Relaxed structures from a DFT study of these cases:
- a Ga vacancy with added H near the interface of Al2O3 on GaN(0001)
- a Ga vacancy near the interface of Al2O3 on GaN(0001)

They can include metastable forms and reference structures, such as a clean host or a free molecule. Learned potentials proposed many of the starting structures, and made any amorphous part.

A periodic cell (Al52Ga74H5N75O79, charge -1, net moment 1 μB), relaxed in r2SCAN:
285
Lattice="11.4785 0 0 -0.4415 11.47 0 -0.3313 -0.3754 23.6772" pbc="T T T"
N 7.865 5.499 0.035
N 0.794 10.094 0.029
N 8.744 2.458 0.103
N 2.529 4.007 0.085
N 10.957 4.79 0.112
N 6.966 8.557 0.142
N 6.541 0.178 0.221
N 0.338 1.692 0.181
N 4.752 6.267 0.155
N 1.687 7.067 0.24
N 3.909 9.371 0.185
N 10.049 7.835 0.285
N 9.153 10.888 0.279
Ga 5.161 1.487 0.673
Ga 2.159 2.196 0.702
Ga 7.359 3.74 0.672
Ga 2.545 10.631 0.741
Ga 8.302 0.736 0.845
Ga 10.478 3.015 0.762
Ga 4.315 4.475 0.751
Ga 1.225 5.249 0.797
Ga 9.582 6.007 0.799
Ga 6.557 6.754 0.767
Ga 3.485 7.575 0.808
Ga 0.345 8.362 0.827
Ga 5.674 9.833 0.82
Ga 10.965 11.343 0.791
Ga 8.686 9.083 0.882
N 5.186 1.455 2.656
N 2.112 2.213 2.664
N 10.502 2.983 2.709
N 7.396 3.738 2.666
N 4.309 4.501 2.706
N 1.229 5.275 2.733
N 9.613 6.025 2.743
N 6.531 6.797 2.721
N 3.439 7.572 2.74
N 2.54 10.635 2.699
N 10.953 11.387 2.73
N 8.287 0.704 2.768
N 0.355 8.341 2.756
N 8.723 9.1 2.799
N 5.652 9.867 2.751
Ga 3.431 0.95 3.339
Ga 5.64 3.228 3.335
Ga 6.507 0.198 3.364
Ga 0.354 1.712 3.354
Ga 8.728 2.497 3.367
Ga 2.549 3.989 3.359
Ga 10.944 4.76 3.384
Ga 7.841 5.509 3.357
Ga 4.763 6.284 3.356
Ga 1.675 7.055 3.389
Ga 10.06 7.813 3.387
Ga 6.957 8.579 3.404
Ga 3.87 9.367 3.36
Ga 0.795 10.123 3.397
Ga 9.177 10.894 3.391
N 6.514 0.201 5.308
N 3.422 0.959 5.291
N 0.348 1.714 5.305
N 8.739 2.486 5.317
N 5.64 3.243 5.289
N 2.54 3.999 5.309
N 10.943 4.762 5.326
N 7.847 5.53 5.3
N 4.757 6.304 5.3
N 1.664 7.057 5.326
N 10.061 7.821 5.327
N 6.964 8.602 5.339
N 3.866 9.372 5.3
N 0.782 10.122 5.333
N 9.179 10.897 5.331
Ga 5.182 1.467 5.949
Ga 4.309 4.519 5.935
Ga 6.527 6.805 5.947
Ga 11.387 -0.062 5.973
Ga 8.285 0.699 5.957
Ga 2.102 2.222 5.98
Ga 10.508 2.981 5.981
Ga 7.405 3.754 5.953
Ga 1.224 5.278 5.99
Ga 9.612 6.036 5.964
Ga 3.43 7.585 5.951
Ga 0.343 8.33 5.988
Ga 8.747 9.105 5.974
Ga 5.628 9.886 5.952
Ga 2.55 10.648 5.957
N -0.085 -0.062 7.917
N 8.285 0.695 7.906
N 5.168 1.477 7.89
N 2.092 2.226 7.937
N 10.514 2.968 7.937
N 7.408 3.757 7.895
N 4.302 4.536 7.874
N 1.212 5.28 7.936
N 9.609 6.028 7.895
N 6.54 6.825 7.882
N 3.432 7.603 7.879
N 0.345 8.331 7.925
N 8.761 9.115 7.913
N 5.621 9.909 7.891
N 2.543 10.659 7.891
Ga 6.502 0.226 8.547
Ga 8.732 2.477 8.541
Ga 5.626 3.262 8.507
Ga 4.76 6.331 8.502
Ga 6.964 8.632 8.482
Ga 3.851 9.382 8.539
Ga 0.788 10.101 8.545
Ga 3.414 0.955 8.588
Ga 0.347 1.69 8.633
Ga 2.554 4.015 8.569
Ga 10.913 4.772 8.577
Ga 7.85 5.548 8.56
Ga 1.678 7.083 8.624
Ga 10.077 7.791 8.627
Ga 9.194 10.907 8.551
N 5.619 3.281 10.429
N 4.809 6.35 10.418
N 6.923 8.697 10.412
N 0.869 10.329 10.44
N 6.477 0.279 10.494
N 3.402 0.971 10.545
N 8.732 2.47 10.481
N 2.58 4.001 10.529
N 10.881 4.761 10.544
N 7.801 5.518 10.514
N 1.788 7.009 10.499
N 9.903 7.737 10.497
N 3.844 9.405 10.483
N 9.203 10.914 10.516
N 0.334 1.668 10.634
Ga 8.729 9.112 10.904
Ga 1.21 5.327 11.027
Ga 5.61 9.949 11.032
Ga 10.47 2.968 11.135
Ga 7.378 3.734 11.052
Ga 4.361 4.597 11.062
Ga 6.533 6.883 11.059
Ga 3.451 7.601 11.09
Ga 8.265 0.693 11.164
Ga 5.144 1.56 11.169
Ga 2.112 2.254 11.219
Ga 9.54 6.041 11.229
Ga 2.57 10.648 11.225
Ga -0.089 -0.179 11.303
H 10.013 8.255 12.446
H 8.308 0.606 12.699
O 6.686 7.425 12.82
O 4.829 1.959 12.949
O 7.32 3.39 12.886
O 4.775 4.792 12.916
O 1.071 5.061 12.862
O 3.94 7.515 12.885
O 9.321 8.84 12.859
O 5.407 9.99 12.867
O 1.83 2.482 13.086
O 10.379 3.016 13.079
O 9.062 6.099 13.143
O -0.156 10.794 13.097
O 2.623 10.914 13.113
Al 5.614 3.336 13.742
Al 8.219 7.631 13.72
O 0.213 7.897 13.67
Al 0.476 3.624 13.808
Al 5.356 8.362 13.783
Al 8.727 2.904 13.877
Al 4.038 6.08 13.923
Al 4.239 10.854 13.906
Al 0.839 6.375 14.02
Al 10.85 9.355 14.172
Al 1.649 -0.124 14.305
Al 2.823 2.52 14.575
O 8.635 1.327 14.741
O 2.462 6.16 14.801
O 7.018 8.628 14.849
O -0.317 5.187 14.86
Al 9.323 5.69 14.935
O 5.5 0.461 15.018
O 4.131 3.661 15.022
O 5.133 6.868 15.036
O 4.291 9.401 14.956
O 0.36 0.934 15.092
O 6.623 2.963 15.247
O 8.959 3.975 15.219
O 9.466 7.533 15.182
O 9.493 10.236 15.178
O 2.986 0.877 15.273
O 0.797 9.917 15.35
Al 10.128 0.519 15.352
O 1.345 3.235 15.417
Al 7.003 1.164 15.58
O 7.494 5.886 15.727
Al 8.016 9.618 15.95
Al 6.516 7.315 16.133
Al 7.448 4.179 16.333
Al 4.472 0.851 16.499
Al 2.409 6.467 16.538
O 7.286 11.083 16.533
Al 0.609 1.966 16.633
Al -0.167 4.987 16.64
Al 4.057 9.139 16.635
Al 4.363 3.977 16.755
O 2.549 8.214 16.831
O 10.321 1.345 16.884
Al 1.008 9.2 16.919
O 9.734 5.772 17.015
O 0.768 6.361 16.994
Al 9.591 7.559 17.04
O 7.955 8.292 17.141
O 6.14 1.403 17.207
O 3.829 2.385 17.309
O 5.306 8.034 17.344
O 5.93 4.492 17.427
O 10.796 8.851 17.407
O 3.944 10.74 17.437
O -0.096 3.483 17.543
O 3.268 5.23 17.458
O 8.496 3.767 17.811
Al 9.586 2.425 18.04
Al 7.162 0.34 18.061
O 1.495 1.375 18.104
O 1.576 9.87 18.515
Al 9.064 5.31 18.712
O 8.489 1.163 18.775
Al 3.324 2.33 18.996
O 9.707 7.222 19.016
Al 5.067 7.666 19.061
Al 10.271 9.265 19.099
Al 1.522 -0.01 19.221
Al 5.898 4.633 19.242
O 5.901 10.761 19.22
O 2.125 3.668 19.343
O 8.685 10.097 19.346
Al 4.079 10.643 19.337
O -0.631 10.987 19.305
Al 0.304 3.435 19.412
Al 2.928 5.312 19.383
O 3.744 8.801 19.425
O 10.565 2.156 19.542
O 10.705 4.932 19.494
O 4.653 6.007 19.466
O 1.687 6.638 19.496
O 3.396 0.607 19.599
Al 9.857 0.464 19.681
O 4.809 3.267 19.703
O 7.547 5.2 19.725
Al 1.944 8.439 19.668
Al -0.184 6.652 19.812
Al 7.112 9.662 19.844
O 6.497 8.071 19.934
O 0.119 8.494 20.078
O 1.572 -0.266 21.142
O 6.731 2.075 21.349
O 0.542 3.601 21.326
O 3.045 5.119 21.309
O 3.977 10.622 21.315
O 9.316 0.61 21.414
O 5.815 4.768 21.532
O 2.038 8.664 21.48
O 3.399 2.28 21.554
Al 5.243 2.933 21.575
O 8.965 3.848 21.583
O 10.796 6.32 21.561
O 7.236 9.751 21.618
Al 3.166 0.455 21.677
Al 7.611 5.129 21.662
O 8.027 6.92 21.727
O 4.828 7.646 21.746
O 10.026 9.26 21.737
Al 0.469 9.599 21.762
Al 8.351 2.123 21.892
Al 2.236 3.635 21.883
Al 10.612 4.518 21.903
Al 6.631 8.064 21.884
Al 4.481 5.896 21.967
Al 3.667 9.009 22.011
Al 9.636 7.524 22.138
Al 8.755 10.465 22.141
H -0.012 1.296 22.837
H 6.244 -0.222 22.877
H 1.349 6.717 22.897
N 3.095 0.513 23.648
N 5.261 2.869 23.645

A periodic cell (Al52Ga74H5N75O79), relaxed in r2SCAN:
285
Lattice="11.4785 0 0 -0.4415 11.47 0 -0.3313 -0.3754 23.6772" pbc="T T T"
N 7.863 5.499 0.041
N 0.794 10.093 0.034
N 8.742 2.46 0.107
N 2.527 4.008 0.088
N 10.954 4.791 0.118
N 6.965 8.556 0.148
N 6.542 0.178 0.225
N 0.338 1.692 0.186
N 4.751 6.266 0.161
N 1.687 7.067 0.247
N 3.908 9.37 0.186
N 10.047 7.834 0.29
N 9.153 10.889 0.282
Ga 5.161 1.488 0.669
Ga 2.16 2.197 0.698
Ga 7.357 3.74 0.669
Ga 4.314 4.474 0.748
Ga 2.546 10.63 0.736
Ga 8.302 0.737 0.844
Ga 10.476 3.015 0.759
Ga 1.223 5.249 0.794
Ga 9.579 6.007 0.797
Ga 6.556 6.753 0.765
Ga 3.486 7.576 0.806
Ga 0.344 8.362 0.824
Ga 5.674 9.834 0.815
Ga 10.966 11.342 0.787
Ga 8.686 9.084 0.879
N 5.192 1.455 2.662
N 2.116 2.215 2.669
N 10.506 2.985 2.714
N 7.401 3.74 2.673
N 4.312 4.502 2.713
N 1.231 5.276 2.739
N 9.616 6.026 2.75
N 6.535 6.798 2.728
N 3.443 7.573 2.747
N 2.546 10.636 2.703
N 10.958 11.388 2.733
N 8.292 0.705 2.772
N 0.359 8.342 2.762
N 8.728 9.101 2.804
N 5.657 9.869 2.754
Ga 3.438 0.951 3.332
Ga 0.358 1.712 3.348
Ga 5.645 3.228 3.329
Ga 6.513 0.198 3.361
Ga 8.732 2.497 3.364
Ga 2.553 3.99 3.352
Ga 10.946 4.761 3.378
Ga 7.844 5.511 3.354
Ga 4.768 6.285 3.35
Ga 1.679 7.057 3.381
Ga 10.064 7.814 3.38
Ga 6.961 8.58 3.397
Ga 3.878 9.37 3.354
Ga 0.801 10.126 3.388
Ga 9.183 10.896 3.385
N 6.525 0.201 5.313
N 3.433 0.963 5.293
N 0.355 1.716 5.308
N 8.748 2.487 5.323
N 5.649 3.245 5.293
N 2.547 4.003 5.314
N 10.948 4.765 5.333
N 7.855 5.534 5.308
N 4.768 6.307 5.306
N 1.674 7.06 5.332
N 10.071 7.824 5.334
N 6.974 8.603 5.342
N 3.881 9.375 5.303
N 0.794 10.127 5.335
N 9.189 10.898 5.334
Ga 5.195 1.468 5.944
Ga 7.414 3.756 5.948
Ga 4.319 4.52 5.926
Ga 6.537 6.812 5.947
Ga 3.444 7.591 5.936
Ga 2.564 10.651 5.947
Ga -0.084 -0.061 5.969
Ga 8.296 0.699 5.956
Ga 2.111 2.223 5.97
Ga 10.516 2.982 5.976
Ga 1.229 5.279 5.976
Ga 9.617 6.039 5.957
Ga 0.354 8.341 5.968
Ga 8.752 9.11 5.962
Ga 5.644 9.888 5.952
N -0.073 -0.06 7.919
N 8.307 0.69 7.911
N 5.189 1.478 7.891
N 2.104 2.23 7.934
N 10.528 2.976 7.939
N 7.425 3.762 7.898
N 4.316 4.539 7.873
N 1.22 5.284 7.943
N 9.618 6.042 7.908
N 6.553 6.834 7.893
N 3.449 7.607 7.879
N 0.367 8.343 7.928
N 8.78 9.111 7.913
N 5.651 9.903 7.901
N 2.57 10.664 7.887
Ga 8.746 2.474 8.54
Ga 5.643 3.263 8.501
Ga 4.776 6.33 8.491
Ga 6.993 8.637 8.513
Ga 3.88 9.392 8.534
Ga 6.524 0.226 8.551
Ga 3.435 0.962 8.58
Ga 0.36 1.693 8.632
Ga 2.572 4.012 8.555
Ga 10.916 4.772 8.583
Ga 7.854 5.548 8.559
Ga 1.7 7.084 8.568
Ga 10.084 7.811 8.559
Ga 0.821 10.13 8.56
Ga 9.208 10.898 8.573
N 5.638 3.293 10.424
N 4.799 6.354 10.414
N 7.003 8.688 10.443
N 0.882 10.277 10.444
N 6.502 0.274 10.498
N 3.421 0.99 10.534
N 8.745 2.477 10.476
N 2.595 4.018 10.518
N 7.824 5.553 10.518
N 1.822 6.981 10.476
N 10.004 7.743 10.504
N 3.874 9.413 10.479
N 9.23 10.906 10.52
N 0.354 1.67 10.624
N 10.878 4.766 10.557
H 10.916 8.01 10.89
Ga 7.397 3.747 11.061
Ga 4.378 4.592 11.08
Ga 1.201 5.289 11.052
Ga 6.531 6.898 11.088
Ga 3.481 7.639 11.119
Ga 8.77 9.144 11.118
Ga 5.653 9.946 11.062
Ga 8.293 0.694 11.174
Ga 5.173 1.556 11.172
Ga 2.121 2.249 11.235
Ga 10.473 2.953 11.157
Ga 2.56 10.651 11.221
Ga 9.538 6.019 11.32
Ga -0.502 11.269 11.303
H 8.325 0.628 12.705
O 6.635 7.398 12.845
O 4.832 1.962 12.932
O 7.324 3.392 12.88
O 4.774 4.792 12.916
O 1.082 5.06 12.866
O 3.91 7.503 12.897
O 9.107 8.976 12.922
O 5.375 9.979 12.877
O 1.834 2.499 13.074
O 10.379 3.02 13.079
O 9.028 6.104 13.143
O -0.197 10.76 13.08
O 2.599 10.898 13.092
O 0.182 7.854 13.517
Al 8.197 7.686 13.702
Al 5.609 3.328 13.753
Al 0.475 3.627 13.828
Al 5.333 8.36 13.821
Al 8.719 2.896 13.896
Al 4.02 6.063 13.942
Al 4.202 10.855 13.924
Al 0.823 6.384 14.026
Al 10.667 9.241 14.011
Al 1.603 -0.225 14.316
Al 2.813 2.474 14.579
O 8.642 1.315 14.744
O 2.443 6.156 14.804
O -0.322 5.179 14.851
Al 9.301 5.707 14.944
O 6.967 8.618 14.875
O 5.506 0.459 15.007
O 4.123 3.638 15.009
O 4.255 9.398 14.966
O 0.372 0.889 15.105
O 5.102 6.854 15.056
O 2.999 0.823 15.25
O 6.637 2.956 15.233
O 8.959 3.984 15.216
O 9.483 7.555 15.155
O 9.479 10.22 15.208
O 0.779 9.817 15.311
Al 10.133 0.487 15.363
O 1.342 3.202 15.411
Al 7.008 1.15 15.584
O 7.488 5.888 15.717
Al 7.991 9.618 15.95
Al 6.503 7.308 16.146
Al 7.444 4.18 16.332
Al 4.475 0.838 16.497
Al 2.402 6.465 16.545
O 7.267 11.082 16.543
Al 0.601 1.956 16.637
Al -0.185 4.997 16.641
Al 4.348 3.967 16.748
Al 4.045 9.135 16.653
O 10.318 1.356 16.878
O 2.549 8.203 16.857
Al 0.988 9.176 16.903
O 9.719 5.788 16.999
O 0.748 6.383 16.964
Al 9.59 7.576 17.035
O 7.949 8.281 17.134
O 6.134 1.41 17.203
O 3.813 2.373 17.289
O 5.918 4.488 17.411
O 5.3 8.033 17.354
O 10.783 8.853 17.425
O 3.948 10.739 17.447
O -0.092 3.491 17.537
O 3.25 5.215 17.454
O 8.493 3.777 17.806
Al 9.578 2.431 18.037
Al 7.149 0.348 18.069
O 1.5 1.381 18.114
O 1.563 9.865 18.505
Al 9.055 5.326 18.712
O 8.483 1.169 18.773
Al 3.293 2.318 18.973
O 9.694 7.211 19.021
Al 5.061 7.667 19.07
Al 10.267 9.276 19.105
Al 1.519 -0.018 19.221
Al 5.885 4.627 19.228
O 5.896 10.771 19.233
Al 4.077 10.646 19.346
O -0.636 10.996 19.31
Al 0.295 3.439 19.411
O 2.116 3.666 19.351
Al 2.921 5.309 19.385
O 3.74 8.804 19.437
O 8.68 10.102 19.359
O 10.558 2.162 19.537
O 10.698 4.934 19.49
O 4.644 6.005 19.462
O 1.676 6.635 19.485
O 3.389 0.606 19.605
Al 9.851 0.471 19.682
O 4.792 3.263 19.691
O 7.531 5.198 19.721
Al 1.936 8.439 19.659
Al -0.194 6.653 19.815
O 6.492 8.076 19.941
Al 7.106 9.668 19.853
O 0.11 8.494 20.084
O 1.569 -0.271 21.147
O 0.533 3.6 21.33
O 3.036 5.123 21.313
O 3.975 10.624 21.324
O 9.312 0.615 21.418
O 6.724 2.075 21.354
O 5.805 4.762 21.538
O 2.033 8.656 21.48
O 3.398 2.28 21.567
Al 5.232 2.931 21.562
O 8.957 3.85 21.587
O 10.791 6.318 21.566
O 7.231 9.752 21.628
Al 3.162 0.456 21.674
Al 7.602 5.127 21.653
O 8.021 6.916 21.732
O 10.022 9.259 21.747
O 4.826 7.642 21.752
Al 0.466 9.593 21.76
Al 8.345 2.124 21.891
Al 2.231 3.634 21.879
Al 10.605 4.518 21.904
Al 6.628 8.063 21.884
Al 4.475 5.893 21.969
Al 3.663 9.006 22.005
Al 9.63 7.522 22.138
Al 8.753 10.467 22.14
H -0.012 1.298 22.841
H 6.244 -0.222 22.881
H 1.349 6.718 22.903
N 3.094 0.513 23.653
N 5.26 2.868 23.654

A periodic cell (Al52Ga74H5N75O79), relaxed in r2SCAN:
285
Lattice="11.4785 0 0 -0.4415 11.47 0 -0.3313 -0.3754 23.6772" pbc="T T T"
N 7.864 5.5 0.037
N 0.794 10.095 0.033
N 8.743 2.46 0.104
N 2.528 4.009 0.086
N 10.956 4.791 0.118
N 6.965 8.558 0.145
N 6.541 0.179 0.223
N 0.338 1.692 0.182
N 4.752 6.268 0.158
N 1.687 7.067 0.243
N 3.908 9.372 0.187
N 10.048 7.836 0.288
N 9.153 10.889 0.282
Ga 5.162 1.488 0.671
Ga 2.159 2.197 0.7
Ga 7.359 3.74 0.67
Ga 4.315 4.475 0.749
Ga 2.546 10.632 0.739
Ga 8.301 0.737 0.844
Ga 10.477 3.014 0.76
Ga 1.225 5.25 0.797
Ga 9.58 6.008 0.798
Ga 6.556 6.755 0.766
Ga 3.485 7.577 0.808
Ga 0.345 8.363 0.826
Ga 5.674 9.835 0.819
Ga 10.965 11.343 0.79
Ga 8.686 9.085 0.881
N 5.187 1.454 2.658
N 2.113 2.212 2.666
N 10.503 2.981 2.71
N 7.397 3.737 2.668
N 4.31 4.5 2.708
N 1.23 5.274 2.736
N 9.614 6.023 2.746
N 6.531 6.797 2.724
N 3.439 7.572 2.744
N 2.542 10.634 2.701
N 10.955 11.386 2.731
N 8.289 0.703 2.77
N 0.357 8.34 2.759
N 8.725 9.099 2.802
N 5.653 9.867 2.753
Ga 3.434 0.949 3.335
Ga 5.641 3.226 3.33
Ga 6.509 0.197 3.361
Ga 0.355 1.709 3.35
Ga 8.729 2.495 3.363
Ga 2.55 3.987 3.354
Ga 10.944 4.756 3.376
Ga 7.841 5.507 3.351
Ga 4.764 6.283 3.351
Ga 1.676 7.054 3.384
Ga 10.062 7.811 3.381
Ga 6.957 8.578 3.398
Ga 3.873 9.367 3.356
Ga 0.797 10.123 3.391
Ga 9.18 10.894 3.386
N 6.518 0.197 5.31
N 3.425 0.956 5.292
N 0.35 1.709 5.306
N 8.741 2.482 5.319
N 5.642 3.24 5.291
N 2.541 3.997 5.312
N 10.945 4.756 5.325
N 7.847 5.526 5.301
N 4.759 6.302 5.303
N 1.666 7.055 5.33
N 10.064 7.817 5.329
N 6.966 8.599 5.34
N 3.871 9.37 5.302
N 0.787 10.12 5.333
N 9.183 10.894 5.332
Ga 5.185 1.463 5.944
Ga 7.407 3.749 5.946
Ga 4.311 4.515 5.926
Ga 9.613 6.028 5.947
Ga 6.53 6.804 5.94
Ga 3.434 7.584 5.938
Ga 5.633 9.884 5.947
Ga 11.391 -0.067 5.97
Ga 8.289 0.695 5.953
Ga 2.104 2.217 5.972
Ga 10.51 2.974 5.974
Ga 1.224 5.273 5.977
Ga 0.346 8.334 5.973
Ga 8.748 9.104 5.96
Ga 2.553 10.646 5.952
N -0.079 -0.069 7.917
N 8.293 0.685 7.908
N 5.174 1.472 7.89
N 2.095 2.224 7.935
N 10.518 2.959 7.937
N 7.412 3.752 7.895
N 4.305 4.534 7.873
N 1.211 5.276 7.939
N 9.607 6.016 7.886
N 6.54 6.824 7.884
N 3.433 7.601 7.88
N 0.35 8.332 7.926
N 8.766 9.108 7.909
N 5.632 9.902 7.895
N 2.552 10.657 7.89
Ga 6.509 0.224 8.544
Ga 8.736 2.467 8.537
Ga 5.629 3.257 8.498
Ga 7.846 5.541 8.547
Ga 4.762 6.326 8.488
Ga 6.973 8.628 8.483
Ga 3.86 9.386 8.531
Ga 3.42 0.954 8.582
Ga 0.352 1.682 8.632
Ga 2.559 4.007 8.554
Ga 10.908 4.758 8.567
Ga 1.68 7.078 8.575
Ga 10.073 7.782 8.57
Ga 0.802 10.114 8.576
Ga 9.202 10.9 8.552
N 5.621 3.286 10.423
N 4.79 6.353 10.413
N 9.866 7.68 10.449
N 6.956 8.688 10.421
N 6.488 0.277 10.495
N 3.412 0.989 10.54
N 8.734 2.46 10.48
N 2.582 4.011 10.522
N 10.87 4.744 10.546
N 7.786 5.526 10.51
N 1.817 6.964 10.477
N 3.858 9.412 10.482
N 0.878 10.28 10.453
N 9.223 10.901 10.52
N 0.343 1.662 10.632
Ga 8.763 9.114 10.945
Ga 1.187 5.285 11.039
Ga 5.628 9.955 11.043
Ga 10.467 2.941 11.147
Ga 7.382 3.723 11.051
Ga 4.366 4.591 11.07
Ga 6.525 6.89 11.07
Ga 3.469 7.633 11.108
Ga 8.279 0.681 11.17
Ga 5.154 1.558 11.172
Ga 2.111 2.246 11.226
Ga 2.546 10.653 11.218
Ga 9.529 6.001 11.264
Ga -0.493 11.256 11.299
H 10.038 8.205 12.6
H 8.317 0.584 12.702
O 6.667 7.414 12.829
O 4.829 1.975 12.942
O 7.323 3.395 12.881
O 4.779 4.802 12.909
O 1.061 5.078 12.865
O 3.924 7.512 12.89
O 9.292 8.813 12.85
O 5.402 9.983 12.87
O 1.832 2.502 13.081
O 10.378 3.021 13.081
O 9.057 6.094 13.144
O -0.157 10.792 13.109
O 2.623 10.919 13.105
O 0.166 7.894 13.613
Al 5.615 3.343 13.745
Al 8.191 7.618 13.744
Al 0.472 3.632 13.82
Al 5.345 8.363 13.801
Al 8.723 2.906 13.885
Al 4.029 6.072 13.936
Al 4.234 10.857 13.91
Al 0.821 6.388 14.034
Al 10.863 9.368 14.201
Al 1.655 -0.126 14.312
Al 2.824 2.525 14.578
O 8.636 1.324 14.734
O 2.448 6.178 14.798
O -0.32 5.186 14.861
O 7.008 8.629 14.852
O 5.503 0.466 15.01
O 4.127 3.683 15.014
Al 9.32 5.69 14.958
O 5.122 6.87 15.041
O 4.282 9.404 14.96
O 0.368 0.924 15.105
O 6.625 2.965 15.239
O 8.957 3.975 15.222
O 9.467 7.537 15.177
O 9.493 10.237 15.18
O 2.994 0.877 15.262
O 0.808 9.895 15.344
Al 10.129 0.522 15.356
O 1.346 3.234 15.413
Al 7.006 1.163 15.58
O 7.489 5.892 15.703
Al 8.013 9.62 15.954
Al 6.51 7.315 16.145
Al 7.442 4.183 16.333
Al 4.478 0.856 16.499
Al 2.405 6.48 16.541
O 7.287 11.086 16.533
Al 0.608 1.975 16.64
Al -0.167 5.001 16.65
Al 4.057 9.148 16.645
Al 4.356 3.988 16.755
O 2.552 8.223 16.838
O 10.317 1.366 16.878
Al 1.008 9.198 16.931
O 9.725 5.777 17.004
O 0.751 6.4 16.96
Al 9.593 7.566 17.051
O 7.951 8.287 17.136
O 6.144 1.409 17.202
O 3.827 2.391 17.296
O 5.304 8.039 17.347
O 5.926 4.507 17.419
O 10.789 8.867 17.405
O 3.945 10.749 17.438
O -0.083 3.496 17.542
O 3.254 5.234 17.453
O 8.491 3.775 17.809
Al 9.577 2.432 18.044
Al 7.16 0.345 18.063
O 1.501 1.38 18.104
O 1.573 9.875 18.517
Al 9.059 5.317 18.715
O 8.488 1.168 18.774
Al 3.315 2.332 18.985
O 9.705 7.224 19.006
Al 5.065 7.672 19.068
Al 10.272 9.28 19.102
Al 1.523 -0.004 19.226
Al 5.893 4.638 19.242
O 5.899 10.767 19.221
O 2.123 3.672 19.344
O 8.683 10.104 19.345
Al 4.079 10.65 19.345
O -0.631 10.999 19.304
Al 0.302 3.445 19.416
Al 2.925 5.316 19.387
O 3.742 8.807 19.425
O 10.563 2.165 19.538
O 10.704 4.942 19.483
O 4.647 6.011 19.46
O 1.681 6.642 19.483
O 3.395 0.613 19.599
Al 9.856 0.473 19.684
O 4.803 3.27 19.694
O 7.542 5.206 19.724
Al 1.943 8.443 19.67
Al -0.189 6.658 19.815
Al 7.112 9.669 19.849
O 6.497 8.077 19.935
O 0.116 8.498 20.077
O 1.572 -0.263 21.144
O 6.729 2.08 21.347
O 0.538 3.61 21.326
O 3.041 5.127 21.31
O 3.975 10.626 21.317
O 9.316 0.615 21.416
O 5.81 4.77 21.529
O 2.036 8.663 21.482
O 3.399 2.285 21.558
Al 5.239 2.935 21.57
O 8.964 3.853 21.583
O 10.791 6.322 21.561
O 7.236 9.754 21.622
Al 3.165 0.46 21.679
Al 7.608 5.131 21.661
O 8.025 6.922 21.728
O 4.827 7.648 21.745
O 10.025 9.263 21.739
Al 0.468 9.602 21.765
Al 8.349 2.126 21.892
Al 2.234 3.639 21.882
Al 10.609 4.521 21.911
Al 6.631 8.067 21.885
Al 4.478 5.898 21.97
Al 3.666 9.011 22.012
Al 9.633 7.527 22.14
Al 8.755 10.469 22.143
H -0.012 1.297 22.838
H 6.245 -0.222 22.879
H 1.35 6.718 22.9
N 5.261 2.87 23.647
N 3.095 0.515 23.65
